Computed values

At the DFT-PBEsol level, Ba₂Y₂O₅ (C2/m) shows a bulk modulus of 108 GPa.
At the PET-OMAD-S (machine-learned potential) level, BaIn₂H₂ (P-3m1) shows a bulk modulus of 33 GPa.